DFT results

Ta₂BaNaO₆ (#123) / r2SCAN / ρ 7.88 g/cm³ / decomposition energy (negative if stable) 15 meV atom⁻¹ / cohesive energy 6.63 eV/atom / electronic density of states at the Fermi level N(E_F) 0.18 per eV per atom
CuGd₂BaO₅ (#127) / PBE / ρ 7.77 g/cm³ / decomposition energy (negative if stable) 38 meV atom⁻¹ / cohesive energy 5.78 eV/atom
MnBr (C2/m) / r2SCAN+U / ρ 4.14 g/cm³ / decomposition energy (negative if stable) 288 meV atom⁻¹
NiMoF6 (R-3) / r2SCAN / ρ 4.43 g/cm³ / decomposition energy (negative if stable) -33 meV atom⁻¹ / cohesive energy 4.48 eV/atom
K2AgFeI6 (P21/c) / r2SCAN+rVV10 / ρ 4.84 g/cm³ / decomposition energy (negative if stable) 43 meV atom⁻¹ / cohesive energy 2.69 eV/atom
Cr₂Ba₃O₈ (#166) / r2SCAN / ρ 5.25 g/cm³ / decomposition energy (negative if stable) -35 meV atom⁻¹ / cohesive energy 5.48 eV/atom [lab value: density 5.25 g/cm³ (hexagonal, 298 K)]
C2NCl5 (P21/m) / r2SCAN+D4 / ρ 1.95 g/cm³ / decomposition energy (negative if stable) 94 meV atom⁻¹
ZnPt₂Ti (#139) / r2SCAN / ρ 14.26 g/cm³ / cohesive energy 5.29 eV/atom / electronic density of states at the Fermi level N(E_F) 0.15 per eV per atom
greenalite (Fe₃Si₂O₉H₄) (#157) / r2SCAN+U / ρ 3.31 g/cm³ / decomposition energy (negative if stable) -6 meV atom⁻¹ [lab value: density 3.15 g/cm³ (greenalite, calculated from X-ray cell)]
Zr₅S₉Cl₂ (#12) / r2SCAN / ρ 3.37 g/cm³ / decomposition energy (negative if stable) 37 meV atom⁻¹ / cohesive energy 5.41 eV/atom
MgI₂ (#225) / r2SCAN+rVV10 / ρ 4.44 g/cm³ / cohesive energy 2.31 eV/atom [lab value: MgI2 (P-3m1): density 4.43 g/cm³ (298 K), cohesive energy 174.3 kcal/mol (298 K)]
MoNbSr₂O₆ (#124) / r2SCAN / ρ 5.90 g/cm³ / decomposition energy (negative if stable) 5 meV atom⁻¹ / cohesive energy 6.18 eV/atom